DFT results

With r2SCAN, we obtain for FePd2Au2 in I4/mmm, #139 a permittivity at 633 nm (ε1) of -11 and a permittivity at 633 nm (ε2) of 16.
With r2SCAN, we obtain for Ga4B6O15 in R3, #146 an energy above hull of 29 meV/atom, a cohesive energy of 6.00 eV/atom and a density of 3.64 g/cm³.
With r2SCAN, we obtain for AgPtScO4 in Imma, #74 a volume of 13.0 Å³ per atom.
Calculations on C4H6Cl4N2Te in P-1 with HSE06 yield a computed band gap of 4.23 eV.